According to r2SCAN+rVV10, the P21/c monoclinic phase of Hf0.5Zr0.5O2 with Ba dopants at 3.12% of cation sites and charge-neutralizing O vacancies at 1.56% of sites (on a (001) polar-phase template at 0% epitaxial strain, in its own energetically favored orientation, one Zr16Hf15BaO63 quasirandom configuration) (remark: not checked against measurements) has a mean static dielectric constant at fixed strain of 18.9, a strain-clamped static relative permittivity normal to the film, longest cell axis out of plane and unique twofold axis in plane of 16.1, an average ion-clamped dielectric constant ε∞ of 4.75, a minimum principal value of the static relative permittivity tensor at fixed strain of 15.6, an intermediate principal low-frequency dielectric constant at constant strain, ionic plus electronic of 20.5 and a largest principal static dielectric constant at fixed strain of 20.6. At the LAK on r2SCAN geometries level, an In atom (bonded to 5 O and 1 H; to 5 O without the defect; 2.21 Å from the defect) at an O vacancy holding one H (charge +1; as H on metal; the missing O was bonded to 4 In; nearest metals In at 2.0 Å, In at 2.5 Å, In at 2.6 Å, In at 3.0 Å and In at 3.7 Å) in a-In2O3 (remark: such values missed their lab check, which had only other elements; a learned potential made the glass) shows a ¹¹⁵In C_Q of 317 MHz. According to HSE06 on r2SCAN geometries, Ti-substituted In2O3 (Ia-3, 3.12% of In atoms replaced, dopant density 9.5×10²⁰ cm⁻³) (r2SCAN cell dimensions of the dopant-free crystal, periodic neutral dopants on 6-coordinate sites with O ligands, local point group 2, spin-orbit effects excluded) (remark: not checked against measurements; another form is close in energy, and other methods may prefer it) has a penetration of the Fermi level into the rigid conduction band of the undoped host filled with as many electrons of 1.201 eV and a rigid-band density of states at the Fermi level of the undoped host at the same electron concentration of 1.5e+21 per eV per cm³. At the r2SCAN with HSE06 band edges level, Hf incorporated on the Zr sublattice in polar orthorhombic zirconium(IV) oxide (remark: spin-orbit coupling matters here, and is left out; less sure for a partly filled d or f shell; the carriers may be the host's own; a charge may not be stable; the host's gap may be too narrow) shows an ε(0/+2) − Ev of 0.59 eV and an Ec − ε(0/+2) of 4.91 eV. At the DD-r2SCAN + one-dimensional multiphonon theory with HSE06 coupling level, W incorporated on the In sublattice in indium gallium zinc oxide [P2/m] (cation-ordered model, 6-fold O-coordinated In site, mean neighbour distance 2.19 Å, spin moment 0 μB at charge +3 and 1 μB at charge +2) (remark: from an extrapolated curve; near or past the s-wave limit, so it only shows fast capture; such values missed their lab check badly, and real capture can be far faster) shows a direct multiphonon-emission cross section for conduction-band electron capture at 300 K, q = +3 of 2.1e-13 cm². According to RPBE//rev-vdW-DF2, the reaction Ti(CH3CH(CH3)O)(NH)* → Ti(CH3CH(CH3)O)* + NH* on N/Ti-terminated TiN(100) (remark: this method puts whole depositions too far uphill) has a reaction energy at infinite separation of the adsorbed species of 2.24 eV. At the r2SCAN+rVV10 level, vacancy-compensated Pbcn-HfO2 containing 6.25 at.% Y and 6.25 at.% Sc on a cation basis with 3.12% of its O sites empty (stress-free, Hf28Y2Sc2O62 SQS supercell, one configuration) shows a CN_eff(Y) of 5.6, an average first-shell bond length of Y of 2.242 Å, a CN_eff(Hf) of 5.7, an average first-shell bond length of Hf of 2.076 Å, a CN_eff(Sc) of 4.7 and an average first-shell bond length of Sc of 2.060 Å. At the transition-state theory on r2SCAN+rVV10 level, bis(ethylcyclopentadienyl)ruthenium adsorbed on a full inhibitor layer of (dimethylamino)trimethylsilane (bound by SiMe3(NMe2) + H* → SiC3H9* + C2H7N; 2.8 per nm²), less one molecule per cell, on Cu2O(100) with a bridging OH density of 5.6 nm⁻², as a model of the native oxide on Cu (supercell area 1.43 nm², p_gas = 10 Pa) (remark: not checked against measurements; with estimated vibrations) shows a log10(θ) at adsorption-desorption equilibrium for the intact molecule, 250 °C, reactions ignored of -6.8. At the HSE06-D3//r2SCAN+rVV10 level, atomic F adsorbed on GaN(0001), with three Cl for every four top Ga atoms (surface coverage 0.95 /nm²) (remark: not checked against measurements; the slab has an unscreened polarization field; at best metastable, as a reacted form is lower in r2SCAN+rVV10) shows a ΔE_ads (negative means binding) of -2.08 eV and a ΔE_ads relative to ½ F2(g) of -1.31 eV. According to rev-vdW-DF2, atomic H adsorbed on Rh(111) precovered with 1.9 acac per nm² (1.57 nm² cell, acac: acetylacetonate) has a smallest bond length between H of the adsorbate and Rh of the surface of 1.83 Å. According to LAK on r2SCAN geometries, an O vacancy (charge +1; the missing O was bonded to 2 Ga and 2 Zn; nearest metals Ga at 2.0 Å, Ga at 2.1 Å, Zn at 2.5 Å, Zn at 2.7 Å and Ga at 3.1 Å) in amorphous Ga-Zn mixed oxide with a molar Ga-to-Zn ratio of 5:1 (remark: not checked against measurements; a learned potential made the glass; this form is never the stable one in HSE06) has an rms width of the whole ESR spectrum from In, Ga and H hyperfine coupling of 168.0 mT, a root-mean-square width of the entire electron spin resonance spectrum arising from indium, gallium and hydrogen hyperfine interactions (neglecting the nucleus that broadens it most) of 8.2 mT and a spin delocalization (participation ratio, fraction of the ~170-atom cell) of 0.029. At the r2SCAN on r2SCAN+rVV10 geometries level, a C atom (bonded to 2 H, O and C) of intact adsorbed SiMe3(OEt) on hydroxylated m-HfO2(-111) with terminal and bridging OH coverages of 2.3 and 2.3 nm⁻² (at a coverage of 0.76/nm²) shows an initial-state Bader charge of C (no core hole) of 0.48 e, a Bader charge of C with the core hole (hole charge included) of -0.59 e and a change in adsorbate Bader electron population from the ground state to the core-hole state (overestimates electron transfer) of 0.11. At the PBEsol ΔSCF on r2SCAN+rVV10 geometries level, a C atom (bonded to 3 H and N) of intact adsorbed MeNH2 on bare Cu(111) (coverage 1.14 per nm²) (remark: its lab check passed, but had no case like this) shows an EB(C 1s) (EF = 0, calibrated to one experimental line) of 285.87 eV. At the HSE06 on r2SCAN+rVV10 geometries level, rock-salt AlN co-doped with 16.7 at.% Ca and 16.7 at.% Si (cation basis) (stress-free, Al32Ca8Si8N48 SQS supercell, one configuration) (remark: not checked against measurements) shows a valence-band maximum relative to that of the wurtzite phase, aligned at the anions of -0.05 eV and a LUMO level relative to the wurtzite phase's LUMO, aligned at the anions of 0.31 eV. According to ωB97M(2)//PBE0-D3(BJ), the gas-phase reaction VCl4 + HF → VFCl3 + HCl (remark: not checked against measurements; the barrier from the reactants' complex may be much higher) has an enthalpy of activation at 298 K (one step, relative to separated reactants) of 47.0 kJ/mol. At the r2SCAN+rVV10 level, Mo_5 on ML 1T-SnS2 (most stable structure that is 3D or stands on the surface) shows a smallest Mo-Mo separation within the cluster of 2.21 Å, a minimum distance to surface S atoms of 2.30 Å, a Q_Bader of the cluster of 2.75 e, a total Hirshfeld spin moment of the cluster of 1.1 μB and an E_adh (vs. isolated cluster at its as-adsorbed geometry, positive if bound) of 9.70 eV. At the HISS level, Zr on Al's site in wurtzite AlN [P63mc] (net spin 1 μB at charge 0 and 2 μB at charge -1) (remark: such values missed their lab check) shows a relaxation energy in charge state 0, from the equilibrium geometry of charge state -1 of 0.79 eV, an electron–phonon coupling strength (Huang–Rhys factor) in charge state 0, from the geometry of charge state -1 of 15, an effective mode energy in charge state 0, one-dimensional 0/-1 configuration coordinate of 45 meV, a relaxation energy in charge state -1, from the equilibrium geometry of charge state 0 of 0.73 eV, an electron–phonon coupling strength (Huang–Rhys factor) in charge state -1, from the geometry of charge state 0 of 14 and an effective mode energy in charge state -1, one-dimensional 0/-1 configuration coordinate of 43 meV. According to HSE06, As on N's site in beta-Si3N4 [P63/m] (charge -3, spin 1/2, on the N site with 3 Si at a mean 1.74 Å, about C1 symmetry, nucleus: Si with 4 N at 1.71 to 1.75 Å, 5.29 Å from the atom with the most spin) (remark: this charge is never the stable one) has a Voronoi spin population of the atom of 0.004 electrons, a site-projected net spin of s character (PAW sphere) of 0.002 electrons, a p contribution to the site's PAW-sphere spin magnetisation of 0.001 electrons and an atomic d spin population ρd (PAW sphere) of 0.001 electrons. According to r2SCAN+rVV10, a full inhibitor layer of chlorotrimethylsilane (bound by SiMe3Cl → SiC3H8Cl* + ½ H2) on bare Ru(0001) (1.57 nm² cell, 1.9 molecules per nm²) (remark: a denser layer of further products may form; a molecule has in effect broken; another form might fill its gaps) has a fractional surface coverage by the molecules' van der Waals spheres of 0.67, a maximum opening diameter of 5.1 Å and an average elevation of the molecules' outermost atoms above the surface of 4.8 Å. At the LDA level, rutile TiO2 with 1 Ti replaced by Dy and 1 by Ta in a supercell of 8 formula units (most stable of the configurations tested, unstressed, monoclinic Cm, axes as in ideal rutile with a ≤ b) (remark: the same calculation in r2SCAN+rVV10 missed its lab check; the cell is polar, so this may be a frozen ferroelectric's response; its symmetry isn't settled; undoped rutile TiO2 comes out much too soft) shows a wavenumber of the soft transverse optical phonon polarised along a of 6 cm⁻¹, a soft-mode frequency along the b axis of 6 cm⁻¹, a c-axis soft-mode frequency of 91 cm⁻¹, a soft-mode fraction of the ionic dielectric constant along a of 0.12, a b-axis soft-mode contribution normalized to the b-axis ionic dielectric constant of 0.12 and a ratio of the soft-mode dielectric strength to the ionic permittivity along c of 0.39. According to ωB97X-D3(BJ), the oxidative addition (OA) saddle point of the gas-phase reaction RhCl(PF3) + NH3 → RhH(NH2)Cl(PF3) (along the triplet reaction path) has a magnitude of the imaginary wavenumber of 1131 cm⁻¹, a total Hirshfeld charge of the reactant 1 fragment of -0.02 e and a net spin population on the first reactant fragment of 1.57. According to a collision-limit estimate on ωB97M-V//PBE0-D3(BJ), the gas-phase reaction WOF4(NHMe2) → WOF4 + HNMe2 (remark: not checked against measurements) has an upper limit of log10 k∞ (k∞ in s⁻¹) at 200 °C of 5.3, an upper limit of log10 k∞ (k∞ in s⁻¹) at 300 °C of 7.6 and an upper limit of log10 k∞ (k∞ in s⁻¹) at 400 °C of 9.2. At the r2SCAN with half a core hole level, the O atom (of those within 4 Å) whose 1s level changes most at an O vacancy (charge 0) in amorphous In-Zn mixed oxide with a molar In-to-Zn ratio of 1:3 (remark: such values missed their lab check; a learned potential made the glass; most sites may ionize in a larger cell; some sites aren't minima in HSE06; some sites include a lasting rearrangement of the glass) shows a centroid of the O K-edge X-ray absorption spectrum from 528 to 548 eV, broadened by 1 eV, aligned to the experimental peak of ZnO and averaged over the 8 O sites coordinated by 1 In and 3 Zn of 538.52 eV, a spectral center of mass of the oxygen K-edge XAS within 528–548 eV, after 1 eV broadening and alignment to the measured ZnO peak, mean over the 3 oxygen sites 4-fold coordinated by zinc of 538.66 eV, an O K-edge XAS onset shift vs. the same atom without the defect (mean of 16 sites) of -0.42 eV, an edge-onset shift ΔE in the O K-edge absorption spectrum versus the same atom in the defect-free host, lowest of 16 sites of -1.02 eV, a defect-induced shift of the O K-edge XAS onset for the same atom (highest of 16 sites) of -0.05 eV and a 1σ scatter of the energy shift of the O K-edge XAS onset over 16 sites of 0.26 eV. At the r2SCAN+rVV10//rev-vdW-DF2 level, the reaction Si2H6* → SiH3SiH2* + H* on Mo(110) precovered with 4.5 N(CH3)2 per nm² (1.12 nm² cell) (remark: the same calculation in rev-vdW-DF2 missed its lab check on clean surfaces' barriers; the saddle is mainly another motion than the bond's breaking) shows a transition-state energy relative to the gas-phase reactant of 0.51 eV.